First-principles data

BiGa2O6 [P42/mnm]
functional: DFT-r2SCAN
mass per unit volume: 7.26 g/cm³
E_compound − E_competing phases: 193 meV atom⁻¹
cohesion energy: 4.12 eV per atom
total DOS at the Fermi energy: 0.50 per eV per atom

trigonal ScSiSe3 [No. 162]
functional: r2SCAN+rVV10, from the elastic constants
polycrystalline longitudinal sound velocity: 3.69 km s⁻¹
shear-wave speed in the polycrystal: 2.17 km s⁻¹
elastic Debye temperature: 222 K

tetragonal Ta4NiC4 [No. 87]
functional: DFT-PBEsol
V/N: 12 Å3/atom

monoclinic Na3NbO4 [No. 12]
functional: r2SCAN+rVV10
modulus of rigidity: 53 GPa
Young modulus: 129 GPa

tetragonal ordered TlIn0.5Ga0.5Te2 [No. 121], temperature: 300
functional: r2SCAN+rVV10
lattice thermal conductivity along the most conductive direction at 300 K (BTE, r2SCAN): 0.80 W m-1 K-1
average lattice thermal conductivity κL at 300 K without isotope scattering (Boltzmann transport equation, r2SCAN): 0.45 W m-1 K-1
four-phonon scattering fraction for heat-carrying modes at 300 K from the Boltzmann transport equation with r2SCAN: 30.8 %
thermal-conductivity-weighted median phonon mean free path at 300 K from r2SCAN BTE calculations: 3.4 nm
a-axis lattice thermal conductivity at 300 K (r2SCAN, phonon BTE): 0.27 W m-1 K-1
lattice contribution to the thermal conductivity along b at 300 K (Boltzmann transport, r2SCAN meta-GGA): 0.27 W m-1 K-1

trigonal SrAlGeO3(BO3) [No. 147]
functional: DFT-r2SCAN
total magnetic moment per atom: 0.0 μB per atom

HoYRu2B4 [Pmn21]
functional: anisotropic Eliashberg theory in r2SCAN
Tc (anisotropic Eliashberg, r2SCAN): 21.8 K

rutile-type ZrO2 [No. 136]
functional: DFT-HSE06
calculated band gap: 5.2 eV
expt.: ZrO2 (phase not stated): band gap = 5.8 eV (gate oxide)